DFT results

SnSi3CGe3 (010) (space group Cm, monoclinic), film thickness 5.7 Å
functional: GGA-PBEsol
work function Φ: 4.81 eV